Computed values

rigid-ion Morse (force field) run on ordered Sn₀.₅Si₀.₅O₂ in No. 4, shear strain of +5.4% between the [100] and [010] directions (remark: doubtful: it relaxed to a cell whose proportions differ from the given one's by over 8%) finished: E_strained − E_unstrained = 3.837 meV atom⁻¹, stress in shear = 1.559 GPa
PET-OMat-S (machine-learned potential) run on CuPt-ordered In₀.₅Ga₀.₅As, (0001) plane strained biaxially by +4.5% (remark: without LO-TO splitting) finished: ω_max(Γ) = 225 cm-1
MACE-MPA-0+D3(BJ) (machine-learned potential) run on ZnSiO3 in C2/m finished: G_Hill = 52.70 GPa, E_VRH = 134.0 GPa, Poisson's ratio (Voigt–Reuss–Hill average) = 0.271
MACE-MPA-0 (machine-learned potential) run on titanium orthosilicate in No. 31 finished: average volume per atom = 9 A^3/atom
r²SCAN run on H2ZrMoO6 in R-3 finished: harmonic mean of the directional hole effective masses = 0.732 m_0
GGA-PBE run on Lu2YN3 in Immm finished: density = 9.559 g/cm3, ⟨d_NN⟩ = 2.386 Å, unit-cell parameter a = 3.401 Å, b = 4.813 Å, cell parameter along the c axis = 10.21 Å, ⟨d_NN⟩ (Lu site, 6-fold coordination) = 2.397 Å
GGA-PBE run on Ir₂CoNi₅Si₈ (iridium cobalt nickel silicide) in No. 6, [010] axis strained uniaxially by -2% finished: computed band gap = 0.0 eV
DFT-LDA run on PbTi2GeO6 in P4mm finished: average volume per atom = 12 A^3/atom
PW91 run on ScYLu₂O₆ (scandium yttrium lutetium oxide) in No. 155 finished: average volume per atom = 14 A^3/atom
GGA-PBEsol run on bismuth scandium oxide in No. 99, at 12 GPa finished: relative change in volume ΔV/V_0 = -10.95 %
GGA-PBEsol run on Sr₂CoTeO₆ in No. 87 finished: density = 6.138 g/cm3, ⟨d_NN⟩ = 2.087 Å, unit-cell parameter a = 5.554 Å, cell parameter along the c axis = 8.029 Å, ⟨d_NN⟩ (Co site, 6-fold coordination) = 2.045 Å
GGA-PBE run on intermetallic HfAl in No. 187, same cell size and shape as TiAl finished: computed band gap = 0.0 eV
GGA-PBE run on Cu₂CdSnO₄ (copper cadmium tin oxide) in No. 12, biaxially strained by +1.5% in the (001) plane, cell otherwise fixed finished: ⟨d_NN⟩ = 1.967 Å, shortest center-to-vertex distance in the Cu coordination polyhedron = 1.889 Å, maximum first-shell Cu–neighbour separation r_max = 1.898 Å
MACE-MPA-0 (machine-learned potential) run on germanium(II) sulfide in No. 225 (remark: doubtful: it includes the strain energy of another functional's geometry) finished: relative energy E_rel (reference: Pnma structure) = 63.30 meV atom⁻¹
WC run on IrCo3 in P-6m2, +1% biaxial strain in the (0001) plane finished: mean density of states in a window of roughly ±0.2 eV centred on E_F = 1.296 states/eV per atom, avg. Fermi velocity v_F = 2.577 10⁵ m/s, degree of spin polarisation around E_F = 1.26 %, maximum spin magnetic moment on a single atom = 1.704 Bohr magnetons
RPBE run on intermetallic Pd₂AgSn₂ in No. 156 finished: ΔH_f = -0.3 eV/atom
PET-MAD-S 1.6 (machine-learned potential) run on intermetallic LiRhIn₂ in No. 225 finished: average volume per atom = 17 A^3/atom
GGA-PBE run on RbCuTe in P4/nmm, -0.5% biaxial strain in the (001) plane finished: min. optical phonon freq. at Γ (imag. as negative) = -29.21 cm-1
GGA-PBEsol run on HfZrO4 in Pmmn (remark: without LO-TO splitting) finished: ω_max(Γ) = 663 cm-1
DFT-LDA run on Cs₂FeCdSi₆N₆ in No. 225 finished: computed minimum direct band gap = 2.011 eV
r²SCAN run on CsCl-type RuSi in Pm-3m, +3% biaxial strain in the (110) plane finished: min. optical phonon freq. at Γ (imag. as negative) = 134.2 cm-1
GGA-PBE run on inverse Heusler Mn2CoGe in F-43m (remark: doubtful) finished: mean density of states in a window of roughly ±0.2 eV centred on E_F = 0.809 states/eV per atom, avg. Fermi velocity v_F = 1.269 10⁵ m/s, degree of spin polarisation around E_F = 96.89 %, maximum spin magnetic moment on a single atom = 2.806 Bohr magnetons
GGA-PBEsol run on calcium tin oxide in No. 221, same cell size and shape as CaTiO₃ finished: computed minimum direct band gap = 4.334 eV
optB88-vdW run on Zr₂NbMoC₄ (zirconium niobium molybdenum carbide) in No. 160 finished: computed band gap = 0.0 eV